Sn2MgO3 (Pmn21), -1% biaxial strain in the (001) plane by DFT (r2SCAN) => longest Mg–neighbour distance in the first coordination sphere 1.923 Å, lattice strain Δd/d0 of the (001) planes 0.818 %
orthorhombic In3PtLaMg (Pmma), biaxially strained by -1.5% in the (001) plane by DFT (r2SCAN) => longest Mg–neighbour distance in the first coordination sphere 2.589 Å, lattice strain Δd/d0 of the (001) planes 1.139 %
orthorhombic MgSrSi (Pnma), -1% [100] uniaxial strain by hybrid DFT (HSE06) => longest Mg–neighbour distance in the first coordination sphere 2.976 Å, ⟨ε⊥⟩ 0.189 %